* gas-phase reaction NH3 + cyclo[OSiH2OSiH2OSiH2] → NH2SiH2OSiH2OSiH2OH, second reactant: a molecular model of a siloxane ring of three Si; surface modeled: silica: r²SCAN-D4//ωB97X-D3(BJ) (remark: not checked against measurements) activation enthalpy ΔH‡ at 298 K for the singlet pathway from isolated reactants 103.1 kJ mol⁻¹
* hydroxylated m-HfO2(-111) slab with 2.3 singly coordinated and 2.3 bridge-bonded OH groups per nm² of surface, surface O atom (bonded to 2 Hf, and to Hf of the adsorbate; 0.6 Å below the adsorbate-free surface's top heavy atom) beside the adsorbed product of the step (O)2Hf(NMe2)2* + H2O → (O)2Hf(NMe2)(OH)* + HNMe2 (earlier: Hf(NMe2)4 binds at O-H and loses NMe2 as HNMe2, then the grafted group loses NMe2 as HNMe2 to another O-H), adsorption density 0.76 nm⁻²: PBEsol ΔSCF on r²SCAN+rVV10 geometries (remark: its lab check passed, but had no case like this; the product may have lower forms) O 1s XPS peak position on a binding-energy scale zeroed at the adsorbate-free surface's vacuum level and calibrated with one measured line 535.45 eV, O 1s CLS relative to the substrate component 0.10 eV
* Cu(111) (clean surface), reaction [C8H17S]* + Ru(EtCp)2 → EtCp* + [C8H17S]Ru(EtCp) (Ru(EtCp)2 = bis(ethylcyclopentadienyl)ruthenium) at a full inhibitor layer of 1-octanethiol (bound by OctSH → C8H17S* + ½ H2; 6.1 per nm²), in-plane cell area 1.48 nm², pressure of the gas 10 Pa: transition-state theory on rev-vdW-DF2//r²SCAN+rVV10 (remark: not checked against measurements; an inhibitor lifts off the surface, over an unknown barrier; from a constrained structure, not a true saddle; the final products' energy is unknown; with estimated vibrations) lg(r_net / s⁻¹) per site, competing pathways excluded, T = 150 °C -100.6, lg(r_net / s⁻¹) per site, competing pathways excluded, T = 250 °C -81.5, lg(r_net / s⁻¹) per site, competing pathways excluded, T = 350 °C -68.5
* gaseous Hf(SH)2⁻, doublet, anion of: bis(sulfanyl)hafnium: ωB97X-D3(BJ) net atomic charge of hafnium in the Hirshfeld scheme -0.23 e, Hirshfeld partial charge on each hydrosulfide ligand -0.39 e, net Hirshfeld spin population at the Hf site 0.95, Hirshfeld spin population on each sulfanyl ligand 0.02
* GaN, Fe_Ga-v_Ga associate, charge -2, spin 3, about C1 symmetry, nucleus: Fe with 4 N at 1.84 to 2.00 Å, part of the defect and with the most spin: PBEsol on HSE06 geometries (remark: transition-metal guests' couplings missed their lab check; not a gapped ground state in this method; the orbital term is left out, and may be large) isotropic hyperfine constant a of iron-57 -8.05 MHz, ⁵⁷Fe dipolar hyperfine parameter A_dip (A∥ = A_iso + 2A_dip) -0.36 MHz
* freestanding monolayer h-BN with Au substituted at the N site: rev-vdW-DF2 (remark: such values missed their lab check) ε(+/2+) − Ev -1.49 eV, (+2/+1) charge transition level relative to the vacuum level -7.46 eV, ε(0/+) − Ev 0.69 eV, (+1/0) charge transition level relative to the vacuum level -5.28 eV
* OH-terminated SiO2(101) (α-cristobalite, single silanols, 4.9 OH nm⁻²), etch step (*O)2(*S)SiF + HCl(g) → (*O)2SiClF + *SH (HCl breaking the Si-S back bond; S in place of one of the site's O neighbours), 1.63 nm² surface cell: r²SCAN+rVV10 Si-Cl distance at the transition state (a bond that the reaction forms) 2.72 Å, S-H distance at the transition state (a bond that the reaction forms) 1.38 Å, scissile Cl–H bond length in the transition structure 2.17 angstrom, scissile Si–S bond length in the transition structure 2.21 angstrom
* clean 2×1 Si(001) with all top-layer sites occupied by arsenic, reaction Sb (adatom) + As (top layer) → Sb (top layer) + As (adatom) (an adatom's exchange into the top layer), 2.36 nm² surface cell: HSE06-D3(BJ)//r²SCAN+rVV10 (remark: not checked against measurements; its electronic state is in doubt) energy of the products relative to the reactants 1.29 eV
* H atom transfer from adsorbed CH3C(CH2)CH2 to the Al-terminated Al3Ta(110) surface, leaving CH3C(CH)CH2*: optB88-vdW//rev-vdW-DF2 (remark: not checked against measurements) reaction energy E_rxn, non-interacting separate adsorbates 1.19 eV
* alpha-Si3N4, Ir_Si, 6c site, 4-fold coordinated by nitrogen, average site–N distance 1.74 Å: DD-RSH-CAM emission FWHM at 300 K for hole capture in charge state -1 0.66 eV
* reaction Mo((CH3)3CN)2(N(CH3)2)2(g) → Mo(s) + 2 CH3C(CH2)CH3(g) + 4 HCN(g) + 5 H2(g): ωB97M(2) with measured sublimation enthalpies (remark: the same calculation in ωB97M-V missed its lab check) reaction enthalpy at 298 K 6.50 eV
* 4H-SiC, B_Si-F_i associate, 4H polytype, charge 0, Cs symmetry, local vibrational mode: the 3rd highest of 4, in a phonon gap: RPBE at r²SCAN's lattice (remark: its lab check passed, but had no case like this; the structure may be metastable in r2SCAN) harm. freq. 702 1/cm
* single gas-phase pair of neutral As and Pd atoms, lowest electronic state found, relative to the separated-atom limit: scalar-relativistic ωB97M-V (remark: not checked against measurements) pair potential V(r) at r = 2.2 Å -1.493 eV
* hexagonal SiC (4H, P6₃mc) with 1.3×10²¹ Bi atoms/cm³ occupying 2.78% of the C positions, ordered neutral h-site dopants, 4 Si neighbors, undoped-host lattice (r2SCAN), site sym. 3m, w/o SOC: r²SCAN (remark: not checked against measurements) computed host Eg without dopants 2.605 eV
* atomic H adsorbed on Ru/Si-terminated CsCl-type RuSi(110) precovered with 1.2 dmbd per nm², 1.7 nm² cell, dmbd: 2,3-dimethylbutadiene: rev-vdW-DF2 (remark: this method missed its lab check on clean surfaces) formation energy referenced to gas-phase H2 -0.31 eV
* amorphous In-Ga-Zn oxide (In:Ga:Zn = 1:2:1), In atom (neighbours O at 2.09, 2.11, 2.18, 2.21 and 2.23 Å; nearest metal Ga at 2.88 Å; 2.44 Å from the defect) at an O vacancy (charge +1; the missing O was bonded to 3 In and 1 Ga; nearest metals In at 2.4 Å, In at 2.4 Å, In at 2.6 Å, Ga at 2.9 Å and Zn at 3.1 Å): HSE06 on r²SCAN geometries (remark: a learned potential made the glass; it may ionize in a larger cell; this form is never the stable one in HSE06) spin-up minus spin-down s-electron count in the atomic PAW sphere 0.020 electrons, p-projected spin density integrated over the atomic PAW sphere 0.006 electrons, d component of the site-projected spin magnetisation (PAW sphere) 0.002 electrons
* lone ruthenium atom adsorbed on the (10-12) plane of its own hcp crystal (Ru), unreconstructed surface, lowest-energy termination: GGA-PBEsol (remark: not checked against measurements) energy of formation, E_f, measured from the bulk 0.41 eV
* Mn in place of Ti at the 180° domain wall on (100) in tetragonal BaTiO3, with a and b clamped to SrTiO3, charge 0, defect at (0.5, 0.5, 0.5) of the non-polar parent's cell, one defect per 65 Å² of wall, wall moving held flat: LDA on r²SCAN+rVV10 geometries (remark: not checked against measurements; may not be converged with the cell's length) activation energy for the domain wall to step through the defect (easier direction) 0.376 eV, energy barrier for the domain wall to step through the defect in the harder direction 0.376 eV, maximum cumulative energy rise as the domain wall passes the defect, easier direction 0.376 eV, overall activation energy for the domain wall to cross the defect, harder direction 0.376 eV, energy barrier for moving the defect-free domain wall over the same wall area 0.350 eV
* single F-for-O substitution in amorphous-phase Ga2O3, O site, pre-defect bonds to Ga of 1.82/1.87/2.16 Å, EF = EC, vs. ½F2 and ½O2: HSE (remark: a learned potential made the glass; not checked against measurements; one site in one model) formation energy at charge +1 -0.01 eV, formation energy at charge -1 0.01 eV
* reaction SiN(C(CH3)(NCH(CH3)2))(CH(CH3)2)* → iPr-amd* + Si* on Si-terminated CoSi2(111), iPr-amd: N,N'-diisopropylacetamidinate: optB88-vdW//rev-vdW-DF2 (remark: not checked against measurements) reaction energy E_rxn, non-interacting separate adsorbates 0.55 eV
* wurtzite AlN with Be on 25% of the cation sites and Ge on 25% of the cation sites, stress-free, one quasi-random Al24Be12Ge12N48 cell: HSE (remark: not checked against measurements) a-axis length 3.043 angstrom, c 4.909 angstrom
* InGaZnO4 in a low-density amorphous state at 5.53 g/cm³, O atom (bonded to 1 In, 1 Ga and 1 Zn; to 1 In, 1 Ga and 2 Zn without the defect; 2.98 Å from the defect) at an O vacancy (charge +2; the missing O was bonded to 2 In and 1 Ga; nearest metals In at 2.4 Å, In at 2.5 Å, Ga at 2.9 Å, Ga at 3.0 Å and Zn at 3.1 Å): LAK on r²SCAN geometries (remark: such values missed their lab check; a learned potential made the glass) nuclear quadrupole coupling constant C_Q of ¹⁷O 5.04 MHz
* V_O-2H complex in a-InZnO with In:Zn = 2:1: DD-PBE0 (remark: a learned potential made the glass; not checked against measurements) site-to-site variation (standard deviation) of the +2/0 defect level 0.10 eV, std. dev. of ε(+2/0) across sites, each charge state taken after any hop to lower energy 0.17 eV
* amorphous Ga-Zn oxide (Ga:Zn = 1:5), H atom (neighbours Zn at 1.66 Å (which has 3 O), Zn at 1.74 Å (3 O), Zn at 2.12 Å (3 O); nearest O at 2.80 and 2.83 Å) at an O vacancy holding one H (charge +1; as H on metal; the missing O was bonded to 1 Ga and 3 Zn; nearest metals Zn at 1.5 Å, Zn at 2.1 Å, Zn at 2.1 Å, Ga at 2.4 Å and Zn at 3.4 Å): r²SCAN (remark: such values missed their lab check, which had only other elements; a learned potential made the glass; the sign means little, as η is near 1) ²H NMR quadrupolar coupling parameter C_Q -0.045 MHz, ηQ 0.94